Simulation summary

We ran r²SCAN on Na2NiSnO4 in P2/m (spins parallel) and found that its net spin moment is 0.2 μB/atom. When Mn2P2O7 in P21/c is calculated with r²SCAN, the net spin moment is 0.9 μB/atom. Experimentally, Fe2C (ε) has a saturation moment per atom of 1.15 μB. We ran DFT-LDA on Fe2C in I4/mcm and found that its net spin moment is 0.8 μB/atom. We ran GGA-PBEsol on RhNi7 in Fm-3m (-0.8% biaxial strain in the (001) plane) and found that its net spin moment is 0.7 μB/atom. We ran PBEsol+SOC on Co4CuIn3 in P4/mmm and found that its net spin moment is 0.2 μB/atom. We ran AM05 on Ti2NbVO8 in P2/m and found that its net spin moment is 0.2 μB/atom. When ZnV2O4 in R3m (spins ferromagnetic) is calculated with GGA-PBEsol, the net spin moment is 0.6 μB/atom. When Mo4Rh8Co3Ni in Cm is calculated with r2SCAN+rVV10, the net spin moment is 0.3 μB/atom. When Zr2VS4Te2 in Cm is calculated with r2SCAN+D3(BJ), the net spin moment is 0.1 μB/atom. When VPt2S4Te2 in C2/m is calculated with r2SCAN+D3(BJ), the net spin moment is 0.2 μB/atom. When UHg2 in P6/mmm (+3.6% biaxial strain in the (0001) plane, other dimensions held) is calculated with DFT-LDA, the net spin moment is 1.0 μB/atom. We ran optB88-vdW on Sr3Fe2CuO8 in Pmmm and found that its net spin moment is 0.5 μB/atom.